DFT results

Formula, Symmetry, System, Functional, Result, experimental value
AgF2, Pbcn, -, PET-MAD-S 1.6 (machine-learned potential), formation enthalpy -1.27 eV per atom, "AgF2 (Pbca): formation enthalpy -360 kJ/mol, or -1.244 eV/atom (298 K)"
Cu2Nb, I4/mmm, "(100) surface plane, 4.1 Å thick film", PBEsol, electron work function 4.41 eV, -
TaBa3N3, Cmcm, -, PBEsol, formation enthalpy -0.90 eV per atom, -
VZn3Pt5, Imm2, -, PBEsol, D(E) averaged from about 0.4 eV below to about 0.4 eV above EF 0.658 states/eV per atom, -